Relaxed structures from a DFT study of Be on Ga's site next to a vacancy of Ga in GaN (P63mc)

They can include metastable forms and reference structures, such as a clean host or a free molecule. Learned potentials proposed many of the starting structures, and made any amorphous part.

A periodic cell (BeGa148N150, charge -1, net moment 3 μB), relaxed in r2SCAN:
299
Lattice="15.919 0 0 -7.9595 13.7863 0 0 0 15.5531" pbc="T T T"
Ga 0.004 1.84 0.001
Ga 3.191 1.827 0
Ga 6.369 1.814 0.008
Ga 9.555 1.828 0.006
Ga 12.74 1.845 0.002
Ga -1.59 4.603 0
Ga 1.587 4.603 0
Ga 4.77 4.597 0.002
Ga 11.153 4.611 0.001
Ga 3.168 7.358 0
Ga 6.364 7.355 0
Be -1.594 10.055 0.019
Ga 1.494 10.101 0.012
Ga 7.966 10.108 -0.002
Ga -3.167 12.834 0.004
Ga -6.366 12.864 0
Ga 3.187 12.889 0.013
Ga 6.372 12.869 0.002
N -1.595 10.088 1.836
N -4.777 10.109 1.95
N 0.002 1.838 1.955
N 3.186 1.836 1.955
N 6.36 1.847 1.958
N 9.561 1.848 1.959
N 12.738 1.84 1.957
N -1.59 4.593 1.955
N 1.592 4.594 1.955
N 4.772 4.599 1.956
N 7.959 4.597 1.954
N 11.147 4.6 1.956
N -3.184 7.348 1.952
N -0.001 7.348 1.954
N 3.182 7.351 1.954
N 6.365 7.353 1.954
N 9.55 7.352 1.953
N 1.588 10.102 1.958
N 4.772 10.11 1.954
N 7.958 10.109 1.953
N -6.371 12.868 1.954
N -3.191 12.868 1.95
N 3.196 12.874 1.959
N 6.371 12.868 1.956
N 0.002 12.87 2.146
Ga -3.154 9.204 2.545
Ga -1.61 11.887 2.509
Ga 1.594 0.918 2.592
Ga 4.78 0.911 2.591
Ga 7.959 0.945 2.574
Ga 11.144 0.923 2.598
Ga 14.329 0.92 2.593
Ga 0.001 3.677 2.592
Ga 3.183 3.674 2.591
Ga 6.364 3.681 2.591
Ga 9.555 3.684 2.591
Ga 12.737 3.679 2.593
Ga -1.592 6.436 2.586
Ga 1.585 6.437 2.588
Ga 4.772 6.436 2.592
Ga 7.96 6.435 2.59
Ga 11.148 6.441 2.588
Ga -0.039 9.205 2.552
Ga 3.175 9.189 2.586
Ga 6.365 9.192 2.589
Ga 9.558 9.192 2.585
Ga -4.777 11.943 2.583
Ga 1.614 11.934 2.572
Ga 4.781 11.947 2.592
Ga 7.961 11.946 2.592
N 1.592 0.918 4.547
N 4.776 0.919 4.546
N 7.96 0.93 4.545
N 14.328 0.919 4.548
N 0 3.676 4.548
N 3.183 3.675 4.547
N 6.366 3.68 4.547
N 9.552 3.68 4.547
N 12.735 3.677 4.548
N -1.593 6.431 4.543
N 1.592 6.432 4.545
N 4.775 6.434 4.547
N 7.958 6.435 4.546
N 11.142 6.435 4.544
N -3.182 9.191 4.522
N -0.005 9.19 4.527
N 3.184 9.189 4.543
N 6.367 9.191 4.545
N 9.55 9.19 4.542
N -4.778 11.948 4.54
N -1.596 11.938 4.512
N 1.602 11.945 4.542
N 4.778 11.948 4.547
N 7.96 11.947 4.547
N 11.145 0.92 4.551
Ga 0.001 1.838 5.185
Ga 3.185 1.836 5.184
Ga 6.366 1.839 5.182
Ga 9.551 1.841 5.184
Ga 12.737 1.84 5.186
Ga -1.592 4.598 5.185
Ga 1.592 4.597 5.184
Ga 4.774 4.596 5.185
Ga 7.959 4.597 5.184
Ga 11.144 4.599 5.184
Ga -3.183 7.359 5.171
Ga -0.002 7.357 5.172
Ga 3.181 7.353 5.183
Ga 6.367 7.353 5.184
Ga 9.552 7.354 5.182
Ga -4.77 10.106 5.169
Ga -1.594 10.108 5.166
Ga 1.585 10.105 5.17
Ga 4.773 10.108 5.183
Ga 7.961 10.108 5.183
Ga -6.365 12.865 5.183
Ga -3.178 12.86 5.165
Ga -0.006 12.863 5.151
Ga 3.184 12.866 5.184
Ga 6.369 12.866 5.185
N 0 1.837 7.14
N 3.184 1.837 7.138
N 6.367 1.838 7.137
N 9.551 1.839 7.138
N 12.736 1.839 7.139
N -1.592 4.596 7.139
N 1.592 4.595 7.139
N 4.775 4.595 7.14
N 7.959 4.596 7.139
N 11.143 4.596 7.139
N -3.184 7.352 7.129
N -0.001 7.351 7.129
N 3.182 7.352 7.139
N 6.366 7.352 7.139
N 9.55 7.352 7.138
N -4.777 10.109 7.127
N -1.593 10.109 7.125
N 1.59 10.109 7.128
N 4.774 10.109 7.138
N 7.958 10.109 7.138
N -6.367 12.866 7.138
N -3.184 12.865 7.125
N -0.002 12.866 7.117
N 3.183 12.866 7.139
N 6.367 12.866 7.139
Ga 1.593 0.917 7.778
Ga 4.776 0.913 7.773
Ga 7.958 0.912 7.771
Ga 11.143 0.919 7.775
Ga 14.327 0.919 7.779
Ga 0 3.677 7.778
Ga 3.183 3.675 7.779
Ga 6.367 3.675 7.778
Ga 9.551 3.676 7.778
Ga 12.735 3.677 7.778
Ga -1.593 6.437 7.775
Ga 1.588 6.435 7.777
Ga 4.773 6.434 7.779
Ga 7.959 6.434 7.779
Ga 11.145 6.436 7.777
Ga -3.185 9.19 7.768
Ga -0.002 9.19 7.766
Ga 3.179 9.192 7.776
Ga 6.366 9.191 7.779
Ga 9.554 9.192 7.776
Ga -4.772 11.944 7.772
Ga -1.591 11.946 7.764
Ga 1.585 11.946 7.77
Ga 4.774 11.946 7.777
Ga 7.96 11.947 7.778
N 1.592 0.918 9.731
N 4.775 0.914 9.726
N 7.958 0.912 9.727
N 11.143 0.919 9.726
N 14.327 0.918 9.731
N 0 3.676 9.731
N 3.183 3.675 9.732
N 6.367 3.674 9.731
N 9.55 3.675 9.731
N 12.734 3.676 9.731
N -1.593 6.436 9.73
N 1.588 6.434 9.731
N 4.773 6.433 9.733
N 7.958 6.433 9.732
N 11.144 6.434 9.731
N -3.187 9.188 9.717
N -0.002 9.188 9.714
N 3.179 9.192 9.73
N 6.365 9.191 9.733
N 9.552 9.191 9.731
N -4.774 11.944 9.727
N -1.593 11.945 9.716
N 1.585 11.946 9.727
N 4.774 11.947 9.73
N 7.959 11.947 9.731
Ga 0.001 1.837 10.371
Ga 3.187 1.834 10.372
Ga 6.368 1.833 10.37
Ga 9.548 1.834 10.37
Ga 12.734 1.838 10.371
Ga -1.593 4.599 10.37
Ga 1.591 4.597 10.373
Ga 4.775 4.594 10.373
Ga 7.959 4.593 10.374
Ga 11.142 4.596 10.373
Ga -3.184 7.359 10.377
Ga -0.003 7.36 10.378
Ga 3.179 7.354 10.373
Ga 6.366 7.352 10.373
Ga 9.552 7.353 10.372
Ga -4.769 10.106 10.378
Ga -1.593 10.105 10.36
Ga 1.58 10.106 10.374
Ga 4.77 10.109 10.374
Ga 7.96 10.108 10.373
Ga -6.365 12.864 10.369
Ga -3.179 12.86 10.373
Ga -0.01 12.86 10.375
Ga 3.179 12.866 10.365
Ga 6.366 12.866 10.371
N 0.001 1.837 12.323
N 3.187 1.834 12.325
N 6.366 1.832 12.318
N 9.551 1.833 12.317
N 12.736 1.839 12.323
N -1.592 4.596 12.321
N 1.592 4.597 12.325
N 4.776 4.594 12.325
N 7.958 4.592 12.326
N 11.142 4.597 12.324
N -3.183 7.36 12.327
N -0.004 7.361 12.329
N 3.18 7.355 12.325
N 6.365 7.352 12.325
N 9.55 7.352 12.324
N -4.767 10.105 12.328
N -1.593 10.1 12.288
N 1.572 10.105 12.323
N 4.767 10.11 12.327
N 7.959 10.107 12.325
N -6.367 12.865 12.321
N -3.176 12.858 12.322
N -0.017 12.857 12.334
N 3.18 12.871 12.312
N 6.365 12.866 12.323
Ga 1.594 0.916 12.963
Ga 4.782 0.905 12.964
Ga 7.958 0.9 12.986
Ga 11.14 0.919 12.961
Ga 14.327 0.919 12.963
Ga -0.001 3.678 12.963
Ga 3.184 3.674 12.964
Ga 6.367 3.666 12.968
Ga 9.551 3.669 12.968
Ga 12.735 3.678 12.963
Ga -1.593 6.438 12.965
Ga 1.583 6.44 12.968
Ga 4.77 6.435 12.963
Ga 7.96 6.432 12.965
Ga 11.149 6.44 12.966
Ga -3.158 9.204 13.009
Ga -0.032 9.204 13.014
Ga 3.163 9.198 12.971
Ga 6.362 9.192 12.965
Ga 9.56 9.192 12.967
Ga -4.77 11.945 12.965
Ga -1.586 11.911 12.997
Ga 7.96 11.947 12.962
Ga 1.576 11.952 12.957
Ga 4.766 11.951 12.964
N 1.592 0.918 14.915
N 4.78 0.896 14.918
N 11.155 0.928 14.915
N 14.331 0.921 14.917
N 7.966 1.052 14.882
N 0 3.676 14.915
N 3.181 3.673 14.918
N 6.358 3.679 14.92
N 9.565 3.69 14.92
N 12.739 3.68 14.916
N -1.594 6.428 14.913
N 1.577 6.442 14.919
N 4.768 6.439 14.917
N 7.959 6.435 14.917
N 11.155 6.449 14.917
N -3.104 9.231 14.948
N 3.153 9.197 14.922
N 6.36 9.195 14.918
N 9.564 9.195 14.918
N -1.801 11.66 14.894
N -4.791 11.948 14.913
N 1.747 11.863 14.86
N 7.958 11.947 14.914
N 4.783 11.954 14.917
N -0.109 9.23 14.954
Ga -3.161 7.395 15.548
Ga -0.027 7.396 15.549
Ga -4.722 10.104 15.545
Ga 7.96 4.59 15.55
Ga 9.558 7.357 15.551
Ga 4.753 10.113 15.551

A periodic cell (BeGa148N150, charge -2, net moment 2 μB), relaxed in r2SCAN:
299
Lattice="15.919 0 0 -7.9595 13.7863 0 0 0 15.5531" pbc="T T T"
Be -0.004 1.787 0.027
Ga 3.083 1.829 0.025
Ga 6.343 1.844 0.001
Ga 9.558 1.838 0
Ga -1.561 4.567 0.011
Ga 4.772 4.626 0.022
Ga 7.961 4.598 0.004
Ga 11.149 4.593 0.003
Ga -3.166 7.341 0
Ga 6.363 7.359 0.002
Ga 9.556 7.354 0.002
Ga -4.779 10.118 0.002
Ga -1.595 10.113 0.003
Ga 4.782 10.126 0.002
Ga 7.96 10.118 0.002
Ga -6.395 12.913 -0.001
Ga -3.2 12.876 0.004
Ga -0.004 12.87 0
Ga 3.19 12.872 -0.001
Ga 6.39 12.912 -0.001
N -0.004 1.816 1.838
N 3.181 1.827 1.964
N 6.364 1.837 1.956
N 9.55 1.837 1.955
N 12.733 1.837 1.952
N -1.594 4.593 1.953
N 4.785 4.598 1.962
N 7.962 4.595 1.958
N 11.142 4.595 1.956
N -3.181 7.35 1.955
N -0.002 7.355 1.951
N 3.189 7.357 1.952
N 6.369 7.354 1.957
N 9.553 7.352 1.957
N -4.775 10.109 1.956
N -1.594 10.112 1.958
N 1.591 10.111 1.951
N 4.778 10.114 1.957
N 7.961 10.107 1.957
N -6.369 12.861 1.956
N -3.184 12.865 1.957
N -0.002 12.868 1.955
N 3.182 12.867 1.954
N 6.366 12.863 1.955
N 1.597 4.576 2.075
Ga 14.363 0.939 2.547
Ga 0.039 3.641 2.5
Ga 1.592 6.382 2.538
Ga 1.552 0.94 2.553
Ga 4.762 0.922 2.589
Ga 7.956 0.92 2.59
Ga 11.152 0.921 2.586
Ga 3.152 3.686 2.566
Ga 6.363 3.677 2.593
Ga 9.554 3.676 2.592
Ga 12.747 3.673 2.583
Ga -1.575 6.422 2.583
Ga 4.764 6.434 2.591
Ga 7.958 6.434 2.592
Ga 11.149 6.431 2.59
Ga -3.182 9.187 2.589
Ga 0.002 9.178 2.582
Ga 3.182 9.182 2.582
Ga 6.366 9.192 2.591
Ga 9.552 9.191 2.592
Ga -1.595 11.947 2.592
Ga 1.592 11.945 2.587
Ga -4.783 11.953 2.589
Ga 4.78 11.953 2.588
Ga 7.958 11.952 2.586
N 1.587 0.917 4.531
N 4.778 0.913 4.547
N 7.959 0.918 4.547
N 11.141 0.918 4.544
N 14.326 0.915 4.526
N -0.018 3.656 4.528
N 6.374 3.675 4.549
N 9.552 3.675 4.548
N 12.729 3.675 4.542
N -1.593 6.431 4.544
N 1.592 6.448 4.543
N 4.778 6.433 4.549
N 7.961 6.433 4.548
N 11.143 6.433 4.547
N -3.185 9.189 4.547
N -0.002 9.194 4.543
N 3.185 9.194 4.543
N 6.368 9.191 4.548
N 9.551 9.19 4.548
N -4.776 11.945 4.547
N -1.592 11.948 4.548
N 1.591 11.949 4.545
N 4.774 11.948 4.546
N 7.958 11.944 4.544
N 3.206 3.663 4.557
Ga 1.585 4.587 5.116
Ga -0.004 1.84 5.168
Ga 3.178 1.837 5.171
Ga 6.364 1.837 5.183
Ga 9.553 1.836 5.183
Ga 12.743 1.835 5.169
Ga -1.582 4.584 5.164
Ga 4.772 4.59 5.182
Ga 7.96 4.594 5.185
Ga 11.147 4.592 5.182
Ga -3.178 7.348 5.18
Ga 0.007 7.347 5.172
Ga 3.175 7.349 5.174
Ga 6.365 7.351 5.182
Ga 9.553 7.352 5.184
Ga -4.775 10.11 5.184
Ga -1.591 10.107 5.181
Ga 1.591 10.107 5.177
Ga 4.773 10.11 5.18
Ga 7.959 10.112 5.184
Ga -6.37 12.874 5.172
Ga -3.186 12.867 5.183
Ga 0 12.866 5.183
Ga 3.184 12.867 5.181
Ga 6.367 12.873 5.171
N -0.002 1.832 7.131
N 3.183 1.832 7.134
N 6.367 1.836 7.139
N 9.55 1.837 7.14
N 12.734 1.836 7.129
N -1.596 4.594 7.128
N 1.59 4.593 7.107
N 4.779 4.595 7.141
N 7.96 4.595 7.14
N 11.143 4.594 7.139
N -3.186 7.353 7.136
N -0.004 7.354 7.134
N 3.185 7.355 7.135
N 6.37 7.354 7.137
N 9.552 7.352 7.14
N -4.776 10.109 7.14
N -1.594 10.111 7.137
N 1.591 10.111 7.134
N 4.776 10.111 7.137
N 7.96 10.11 7.14
N -6.369 12.863 7.131
N -3.185 12.866 7.14
N -0.001 12.867 7.14
N 3.183 12.867 7.138
N 6.366 12.866 7.131
Ga 1.589 0.918 7.767
Ga 4.77 0.92 7.777
Ga 7.958 0.919 7.78
Ga 11.146 0.92 7.777
Ga 14.327 0.919 7.769
Ga 0.004 3.677 7.755
Ga 3.173 3.677 7.761
Ga 6.365 3.676 7.777
Ga 9.552 3.676 7.779
Ga 12.74 3.674 7.773
Ga -1.591 6.428 7.769
Ga 1.591 6.423 7.758
Ga 4.774 6.434 7.771
Ga 7.959 6.434 7.778
Ga 11.145 6.432 7.777
Ga -3.183 9.189 7.777
Ga 0 9.188 7.773
Ga 3.182 9.189 7.773
Ga 6.366 9.192 7.777
Ga 9.551 9.191 7.778
Ga -4.78 11.95 7.778
Ga -1.594 11.947 7.779
Ga 1.592 11.946 7.778
Ga 4.778 11.949 7.776
Ga 7.958 11.952 7.776
N 1.59 0.916 9.716
N 4.772 0.921 9.732
N 7.957 0.92 9.734
N 11.144 0.92 9.732
N 14.323 0.917 9.719
N -0.002 3.675 9.711
N 3.178 3.676 9.722
N 6.368 3.675 9.73
N 9.551 3.676 9.733
N 12.735 3.673 9.728
N -1.595 6.43 9.721
N 1.591 6.43 9.716
N 4.778 6.435 9.721
N 7.96 6.434 9.731
N 11.143 6.433 9.731
N -3.185 9.19 9.731
N -0.001 9.193 9.724
N 3.183 9.194 9.724
N 6.367 9.192 9.73
N 9.551 9.191 9.732
N -4.78 11.95 9.733
N -1.595 11.949 9.733
N 1.591 11.949 9.732
N 4.777 11.95 9.73
N 7.958 11.951 9.731
Ga -0.001 1.838 10.36
Ga 3.171 1.838 10.372
Ga 6.361 1.839 10.376
Ga 9.552 1.837 10.375
Ga 12.742 1.836 10.38
Ga -1.585 4.59 10.371
Ga 1.581 4.594 10.371
Ga 4.77 4.597 10.36
Ga 7.957 4.595 10.373
Ga 11.147 4.593 10.372
Ga -3.179 7.349 10.373
Ga -0.001 7.349 10.364
Ga 3.181 7.351 10.363
Ga 6.364 7.353 10.371
Ga 9.552 7.352 10.373
Ga -4.776 10.112 10.374
Ga -1.591 10.109 10.374
Ga 1.591 10.107 10.374
Ga 4.773 10.111 10.373
Ga 7.958 10.114 10.372
Ga -6.371 12.876 10.381
Ga -3.188 12.87 10.375
Ga -0.002 12.867 10.374
Ga 3.184 12.868 10.374
Ga 6.368 12.875 10.379
N -0.001 1.833 12.287
N 3.164 1.836 12.319
N 6.358 1.84 12.329
N 9.551 1.837 12.327
N 12.744 1.836 12.33
N -1.584 4.589 12.318
N 1.575 4.595 12.325
N 4.773 4.601 12.307
N 7.957 4.596 12.325
N 11.144 4.595 12.322
N -3.182 7.351 12.324
N -0.01 7.354 12.3
N 3.192 7.355 12.299
N 6.37 7.355 12.322
N 9.553 7.353 12.325
N -4.776 10.113 12.326
N -1.593 10.113 12.324
N 1.59 10.108 12.324
N 4.776 10.115 12.323
N 7.96 10.112 12.322
N -6.372 12.877 12.331
N -3.189 12.872 12.326
N -0.003 12.869 12.326
N 3.183 12.869 12.325
N 6.369 12.878 12.328
Ga 3.162 3.69 12.945
Ga 1.56 0.937 13.016
Ga 4.752 0.93 12.974
Ga 7.953 0.922 12.968
Ga 11.153 0.922 12.97
Ga 14.356 0.936 13.012
Ga 0.013 3.65 12.997
Ga 6.355 3.683 12.967
Ga 9.552 3.677 12.965
Ga 12.746 3.677 12.969
Ga -1.58 6.423 12.964
Ga 1.589 6.439 13
Ga 4.767 6.437 12.961
Ga 7.958 6.435 12.966
Ga 11.147 6.432 12.966
Ga -3.182 9.19 12.966
Ga 0 9.178 12.973
Ga 3.183 9.181 12.973
Ga 6.366 9.194 12.964
Ga 9.551 9.193 12.965
Ga 1.592 11.945 12.967
Ga -4.785 11.957 12.97
Ga -1.598 11.95 12.966
Ga 4.782 11.955 12.969
Ga 7.958 11.954 12.968
N 3.363 3.573 14.844
N 4.744 0.926 14.924
N 7.951 0.926 14.92
N 11.156 0.926 14.92
N 14.405 0.958 14.949
N -0.215 3.38 14.887
N 6.373 3.684 14.919
N 9.55 3.678 14.916
N 12.724 3.679 14.915
N -1.585 6.412 14.914
N 4.784 6.445 14.911
N 7.962 6.438 14.918
N 11.145 6.435 14.917
N 1.598 6.565 14.855
N -3.188 9.189 14.918
N -0.019 9.207 14.919
N 3.205 9.216 14.919
N 6.373 9.196 14.916
N 9.552 9.191 14.917
N 7.958 11.943 14.915
N -4.791 11.958 14.921
N -1.603 11.959 14.918
N 1.591 11.954 14.918
N 4.79 11.968 14.919
N 1.483 0.959 14.954
Ga 12.791 1.836 15.548
Ga 0.037 7.316 15.544
Ga 3.15 7.33 15.543
Ga 1.592 10.098 15.545

A periodic cell (BeGa148N150, charge -3, net moment 1 μB), relaxed in r2SCAN:
299
Lattice="15.919 0 0 -7.9595 13.7863 0 0 0 15.5531" pbc="T T T"
Be 0.007 1.789 0.02
Ga 9.558 1.839 -0.001
Ga -1.552 4.57 0.012
Ga 7.961 4.593 0.002
Ga 11.154 4.592 0.003
Ga -3.166 7.341 0.001
Ga 9.554 7.353 0.002
Ga -4.78 10.118 0.002
Ga -1.596 10.117 0.004
Ga 4.782 10.123 0.001
Ga 7.96 10.116 0.002
Ga -3.195 12.875 0.002
N -0.005 1.819 1.837
N 3.181 1.83 1.953
N 6.365 1.837 1.952
N 9.552 1.838 1.956
N 12.734 1.838 1.953
N -1.599 4.596 1.955
N 4.783 4.598 1.952
N 7.965 4.596 1.959
N 11.142 4.595 1.958
N -3.183 7.351 1.957
N -0.009 7.365 1.955
N 3.187 7.36 1.953
N 6.369 7.353 1.956
N 9.553 7.352 1.958
N -4.776 10.108 1.958
N -1.597 10.115 1.961
N 1.591 10.113 1.953
N 4.779 10.115 1.959
N 7.96 10.107 1.958
N -6.369 12.861 1.955
N -3.185 12.863 1.96
N -0.001 12.868 1.956
N 3.183 12.868 1.955
N 6.367 12.863 1.956
N 1.58 4.591 2.124
Ga 1.56 0.948 2.539
Ga 14.367 0.941 2.545
Ga 0.037 3.646 2.505
Ga 3.143 3.694 2.536
Ga 1.586 6.389 2.543
Ga 4.756 0.928 2.576
Ga 7.952 0.923 2.584
Ga 11.152 0.922 2.585
Ga 6.354 3.68 2.58
Ga 9.552 3.676 2.591
Ga 12.747 3.675 2.584
Ga -1.574 6.424 2.584
Ga 4.76 6.425 2.578
Ga 7.956 6.433 2.589
Ga 11.148 6.432 2.59
Ga -3.183 9.188 2.59
Ga 0 9.183 2.584
Ga 3.183 9.18 2.58
Ga 6.365 9.189 2.588
Ga 9.551 9.192 2.592
Ga 1.592 11.946 2.586
Ga -4.783 11.955 2.586
Ga -1.597 11.951 2.592
Ga 4.782 11.953 2.587
Ga 7.961 11.953 2.584
N 1.585 0.917 4.526
N 4.778 0.913 4.541
N 7.96 0.919 4.545
N 11.141 0.918 4.545
N 14.325 0.914 4.526
N -0.029 3.652 4.537
N 3.207 3.663 4.549
N 6.374 3.676 4.543
N 9.552 3.675 4.549
N 12.726 3.675 4.543
N -1.594 6.433 4.547
N 4.777 6.435 4.545
N 7.961 6.434 4.547
N 11.142 6.433 4.549
N -3.186 9.19 4.549
N -0.004 9.199 4.547
N 3.186 9.198 4.543
N 6.368 9.191 4.547
N 9.551 9.19 4.549
N -4.776 11.945 4.546
N 4.774 11.949 4.546
N 7.958 11.944 4.544
N 1.591 11.95 4.546
N 1.59 6.462 4.553
N -1.592 11.949 4.55
Ga 1.585 4.59 5.091
Ga -0.004 1.84 5.168
Ga 3.177 1.842 5.162
Ga 6.361 1.839 5.176
Ga 9.551 1.837 5.182
Ga 12.743 1.836 5.169
Ga -1.584 4.584 5.168
Ga 4.768 4.589 5.173
Ga 7.957 4.593 5.18
Ga 11.146 4.592 5.183
Ga -3.179 7.349 5.181
Ga 6.362 7.35 5.178
Ga 0.006 7.351 5.177
Ga 3.176 7.351 5.174
Ga 9.551 7.351 5.184
Ga -4.776 10.112 5.184
Ga -1.592 10.11 5.182
Ga 1.592 10.108 5.178
Ga 4.773 10.111 5.179
Ga 7.958 10.112 5.183
Ga -6.37 12.878 5.168
Ga -3.187 12.871 5.18
Ga -0.001 12.868 5.182
Ga 3.184 12.868 5.181
Ga 6.368 12.874 5.17
N -0.003 1.831 7.131
N 3.182 1.832 7.127
N 6.367 1.837 7.134
N 9.551 1.837 7.14
N 12.734 1.837 7.13
N -1.598 4.596 7.132
N 1.589 4.594 7.096
N 4.78 4.596 7.135
N 7.961 4.595 7.138
N 11.142 4.594 7.14
N -3.187 7.354 7.138
N -0.006 7.356 7.138
N 3.187 7.357 7.135
N 6.371 7.354 7.135
N 9.551 7.352 7.14
N -4.776 10.109 7.14
N -1.594 10.111 7.139
N 1.591 10.112 7.135
N 4.776 10.112 7.137
N 7.959 10.11 7.14
N -6.369 12.863 7.128
N -3.185 12.866 7.138
N -0.001 12.868 7.14
N 3.183 12.867 7.139
N 6.366 12.865 7.131
Ga 1.591 0.919 7.766
Ga 4.769 0.923 7.774
Ga 7.956 0.921 7.78
Ga 11.146 0.921 7.778
Ga 14.329 0.92 7.771
Ga 0.008 3.679 7.752
Ga 3.172 3.678 7.754
Ga 6.363 3.676 7.774
Ga 9.551 3.676 7.779
Ga 12.741 3.674 7.776
Ga -1.591 6.429 7.773
Ga 1.591 6.42 7.755
Ga 4.774 6.432 7.77
Ga 7.957 6.433 7.778
Ga 11.145 6.432 7.779
Ga -3.184 9.19 7.779
Ga 0 9.188 7.776
Ga 3.183 9.188 7.775
Ga 6.366 9.19 7.777
Ga 9.551 9.191 7.779
Ga -1.595 11.949 7.779
Ga 1.591 11.947 7.78
Ga 4.778 11.949 7.778
Ga -4.78 11.951 7.777
Ga 7.96 11.952 7.776
N 1.59 0.914 9.711
N 4.773 0.92 9.725
N 7.957 0.92 9.734
N 11.145 0.92 9.733
N 14.323 0.917 9.72
N 0.001 3.675 9.707
N 3.179 3.675 9.711
N 6.369 3.674 9.724
N 9.552 3.676 9.732
N 12.737 3.673 9.73
N -1.595 6.429 9.723
N 1.592 6.429 9.711
N 4.779 6.435 9.716
N 7.96 6.433 9.73
N 11.143 6.433 9.732
N -3.185 9.19 9.732
N 0 9.193 9.726
N 3.183 9.194 9.725
N 6.367 9.191 9.73
N 9.551 9.191 9.732
N -4.779 11.949 9.731
N -1.594 11.949 9.732
N 1.591 11.948 9.733
N 4.777 11.95 9.732
N 7.959 11.95 9.73
Ga 0.003 1.839 10.36
Ga 3.172 1.84 10.376
Ga 6.358 1.84 10.379
Ga 9.551 1.837 10.377
Ga 12.744 1.836 10.383
Ga -1.58 4.589 10.374
Ga 1.589 4.592 10.38
Ga 4.767 4.594 10.365
Ga 7.954 4.593 10.376
Ga 11.148 4.592 10.374
Ga -3.178 7.348 10.376
Ga 0.003 7.346 10.367
Ga 3.181 7.347 10.366
Ga 6.362 7.35 10.374
Ga 9.551 7.351 10.375
Ga -4.775 10.113 10.376
Ga -1.589 10.109 10.376
Ga 1.592 10.105 10.378
Ga 4.773 10.109 10.376
Ga 7.957 10.113 10.374
Ga -6.37 12.878 10.382
Ga -3.188 12.873 10.377
Ga -0.002 12.868 10.376
Ga 3.185 12.867 10.376
Ga 6.369 12.875 10.381
N 0.001 1.832 12.285
N 3.163 1.826 12.306
N 6.358 1.839 12.327
N 9.552 1.836 12.327
N 12.746 1.835 12.331
N -1.579 4.587 12.32
N 1.585 4.591 12.319
N 4.779 4.604 12.296
N 7.96 4.594 12.324
N 11.147 4.593 12.324
N -3.182 7.35 12.326
N -0.01 7.354 12.299
N 3.192 7.353 12.298
N 6.371 7.355 12.322
N 9.553 7.352 12.325
N -4.776 10.111 12.326
N -1.593 10.111 12.324
N 1.591 10.107 12.326
N 4.776 10.114 12.325
N 7.96 10.11 12.323
N -6.372 12.873 12.329
N -3.187 12.869 12.324
N -0.001 12.868 12.327
N 3.184 12.868 12.326
N 6.37 12.876 12.329
Ga 1.568 0.941 13.018
Ga 4.746 0.934 12.985
Ga 7.95 0.924 12.971
Ga 11.154 0.922 12.973
Ga 14.362 0.938 13.013
Ga 0.032 3.652 13
Ga 3.177 3.678 13.014
Ga 6.347 3.684 12.978
Ga 9.552 3.678 12.968
Ga 12.752 3.677 12.971
Ga -1.575 6.422 12.966
Ga 1.592 6.424 13.015
Ga 4.765 6.427 12.964
Ga 7.956 6.432 12.967
Ga 11.148 6.431 12.968
Ga -3.181 9.189 12.968
Ga 0.001 9.173 12.978
Ga 3.183 9.173 12.979
Ga 6.365 9.19 12.967
Ga 9.551 9.192 12.966
Ga 1.592 11.944 12.97
Ga -4.783 11.958 12.971
Ga -1.599 11.95 12.969
Ga 4.783 11.953 12.971
Ga 7.961 11.954 12.971
N 4.759 0.896 14.925
N 7.957 0.924 14.921
N 11.16 0.926 14.922
N 14.406 0.955 14.949
N -0.22 3.377 14.884
N 3.312 3.595 14.854
N 6.396 3.686 14.92
N 9.562 3.679 14.918
N 12.73 3.68 14.917
N -1.587 6.416 14.915
N 4.783 6.438 14.909
N 7.965 6.438 14.919
N 11.145 6.435 14.919
N 1.582 6.593 14.857
N -3.19 9.189 14.92
N -0.026 9.219 14.921
N 3.209 9.218 14.922
N 6.374 9.193 14.918
N 9.552 9.19 14.917
N 7.961 11.942 14.917
N -4.79 11.952 14.921
N -1.599 11.953 14.919
N 1.594 11.954 14.92
N 4.793 11.968 14.92
N 1.489 0.959 14.953
Ga 6.333 1.848 15.542
Ga 12.796 1.837 15.547
Ga 3.099 1.891 15.541
Ga 4.716 4.579 15.539
Ga 0.037 7.329 15.545
Ga 3.145 7.314 15.539
Ga 1.593 10.095 15.543
Ga -6.387 12.923 15.548
Ga 6.354 7.346 15.551
Ga -0.004 12.87 15.551
Ga 3.193 12.872 15.551
Ga 6.394 12.911 15.551
